Calculated properties

[WC] Si2GeN4 [P21/m], C substituting for N (site 2 of 4), 1 in 16: net spin magnetisation per cell = 1 μB, maximum local spin moment = 0.372 μB
[PBEsol+D3] orthorhombic SrB4S7 [Pmn21], K substituting for Sr, 1/4 substitution (remark: doubtful): net spin magnetisation per cell = 0.405 μB, maximum local spin moment = 0.097 μB
[PBE+D3(BJ)] trigonal MoSTe [P-3m1], Re substituting for Mo (next to 6 Te), doped with 8.33% rhenium (remark: doubtful): net spin magnetisation per cell = 0.079 μB, maximum local spin moment = 0.018 μB
[PBE+D3(BJ)] WSeS [P-6m2], neutral W vacancy (next to 6 S), 24-atom cell (remark: doubtful: the moment doesn't fit the electron count, so bands are partly filled on this k-mesh): net spin magnetisation per cell = 0.699 μB, maximum local spin moment = 0.115 μB
[GGA-PBE] CdZnC4N4S4 [I-4], neutral N-on-S antisite, 28-atom cell: net spin magnetisation per cell = 1 μB, maximum local spin moment = 0.592 μB
[GGA-PBE] MoS2, Fe substituting for Mo in a sheet, 1/12 substitution (remark: doubtful): net spin magnetisation per cell = 2 μB
[GGA-PBEsol] tetragonal LaCeSb2Te2 [P4mm], neutral La on the Ce site, 24 atoms/cell (remark: doubtful): net spin magnetisation per cell = 1.247 μB
[r2SCAN+D3(BJ)-ATM] monoclinic SnGe3Si2N8 [Pm], neutral vacant N site (site 8 of 8), 28 atoms/cell (remark: doubtful): net spin magnetisation per cell = 0.417 μB, maximum local spin moment = 0.027 μB